At the HSE06 level, CdGeO3 ilmenite shows a calculated least direct gap of 3.54 eV, a calculated band gap with spin-orbit coupling of 3.37 eV, a density of 6.85 g/cm³ and an energy above competing phases of 24 meV/atom. As measured, CdGeO3 (diopside type, C2/c) has a density of 5.7 g/cm³ (direct density measurement). According to r2SCANh, Ca4Ta2O9 [P-3c1] has a calculated least direct gap of 6.01 eV, a density of 5.50 g/cm³ and an energy above competing phases of 15 meV/atom.